Simulation summary

Ca₆SO₂F₆ in P-31m, #162 by SevenNet-l3i5+D3(BJ) (machine-learned potential) (remark: without LO-TO splitting) -> ω_max(Γ) 398 cm-1
In₅BAs₄Sb₂ in P3m1, #156 by PET-OMAD-S (machine-learned potential) (remark: without LO-TO splitting) -> ω_max(Γ) 588 cm-1
AuAlSe₂ in I-42d, #122 by PBEsol (remark: without LO-TO splitting) -> ω_max(Γ) 344 cm-1
ZrAgF₆ in Fm-3m, #225 by PET-MAD-S 1.6 (machine-learned potential) (remark: without LO-TO splitting) -> ω_max(Γ) 628 cm-1
PbGeSi4N8 in I-4 by PBEsol (remark: without LO-TO splitting) -> ω_max(Γ) 972 cm-1
MoNi3 in P63/mmc by PBEsol (remark: without LO-TO splitting) -> ω_max(Γ) 275 cm-1
MgAl₂PbO₆ in R3, #146 by PBEsol (remark: without LO-TO splitting) -> ω_max(Γ) 679 cm-1
C₁₀H₁₈Br₂N₄S₂Sn in P-1, #2, at 0.5 GPa by r2SCAN+D3(BJ) (remark: without LO-TO splitting) -> ω_max(Γ) 3438 cm-1